Computed values

Compound & Space group & System & Method & E$_{strain}$ [meV atom⁻¹] & Average in-plane stress (tensile positive) [GPa] \\
\hline
zinc-blende cadmium selenide & F$\bar{4}$3m & (110) plane strained biaxially by +2%, remaining dimensions unchanged & r2SCAN & 7.228 & 2.160 \\